interstitial O at the metastable form of the Σ5 (310)[001] symmetric tilt grain boundary in θ-CuAl2, one solute per 0.91 nm² of boundary area by RPBE (remark: not checked against measurements; a lower structure may exist) → Rice-Wang change in the work of separation per solute atom (negative if embrittling) (solute at its most stable site on either fracture surface) -0.16 eV
Al substituting for Si at the (211) twin boundary in C11b WSi₂, one solute per 0.85 nm² of boundary area by DFT-PBEsol (remark: not checked against measurements) → Rice-Wang change in the work of separation per solute atom (negative if embrittling) (solute at its most stable site on either fracture surface) 0.59 eV